Computed values

## PbSrO$_{2}$ (Pmc2$_{1}$, no. 26)
SCAN+rVV10 results
remark: doubtful: the cell and its end members may not have kept one structure
enthalpy of mixing ΔH$_{mix}$ from the Pbcm end members PbO and SrO: 8.717 meV per atom